| Compound | Space group | Theory | Remark | Formation energy [eV/atom] |
|---|---|---|---|---|
| trigonal GeSi4Sn | P-3m1 | LAK | doubtful: it includes the strain energy of another functional's geometry | 0.14 |
| orthorhombic Cu4In3Sb | Cmmm | DFT-r2SCAN | - | 0.21 |
| trigonal FePtSe | P-3m1 | r²SCAN+D3(BJ) | - | -0.06 |
| cubic As4C2Ge | Pn-3m | vdW-DF2 | doubtful: it includes the strain energy of another functional's geometry | 1.39 |
| SiSn | P63/mmc | MACE-MPA-0 (machine-learned potential) | - | 0.40 |
| tetragonal LaPdSr3 | I4mm | DFT-PBEsol | - | -0.16 |
| rhombohedral Al3AuZr2 | R-3m | DFT-r2SCAN | - | -0.69 |
| rhombohedral C2LiNiO6 | R-3 | DFT-r2SCAN | - | -1.51 |